DFT results

- hafnium (P63/mmc), carbon interstitial, under 1 bar each of CH4 and H2, if no compound forms: r²SCAN (remark: this method missed its lab check on heats of solution; beyond the dilute limit, so only a formal value) log10 of the solubility in C atoms per host atom (100 °C) 21.6, log10 of the solubility in C atoms per host atom (400 °C) 14.3, log10 of the solubility in C atoms per host atom (800 °C) 11.2
- CoTi (Pm-3m), carbon interstitial, under 1 bar each of CH4 and H2, if no compound forms: RPBE on rescaled r2SCAN geometries (remark: not checked against measurements; run without spin, though r2SCAN and PBEsol would make the crystal ferromagnetic; beyond the dilute limit, so only a formal value) log10 of the solubility in C atoms per host atom (100 °C) 2.2, log10 of the solubility in C atoms per host atom (400 °C) 3.6, log10 of the solubility in C atoms per host atom (800 °C) 4.4
- Ti2AlN (P63/mmc), interstitial C, C takes a site of N and pushes that atom out, under 1 bar each of CH4 and H2, if no compound forms: r²SCAN (remark: not checked against measurements; the lowest interstitial has a host atom off its site, which may take a high barrier to reach; in the undisturbed crystal it would dissolve less, bind to vacancies more strongly and perhaps move faster) log10 of the solubility in C atoms per host atom (100 °C) -12.3, log10 of the solubility in C atoms per host atom (400 °C) -4.5